Calculated properties

crystal	system	theory	remark	⁶⁷Zn NMR quadrupolar coupling parameter C_Q [MHz]
amorphous InGaZnO4 with a low mass density of 4.75 g cm⁻³	Zn atom (bonded to 4 O; 3.42 Å from the defect) at an O vacancy (charge 0; the missing O was bonded to 2 In and 1 Ga; nearest metals In at 1.7 Å, Ga at 1.7 Å, In at 1.8 Å, Zn at 3.4 Å and In at 3.8 Å)	LAK on r2SCAN geometries	such values missed their lab check; a learned potential made the glass	-26.9